DFT results

When Ag_Zn (site 1 of 3) in Zn5Mg2O7 [C2/m] (site fraction 1/15) is calculated with r2SCAN+D3(BJ), the energy of substitution is 3.83 eV.
We ran HSE06 on cadmium cyanamide(10-10) surface [R-3m] (6.1 Å slab) (remark: doubtful: it includes the strain energy of another functional's geometry) and found that its surface formation energy is 0.65 J m-2.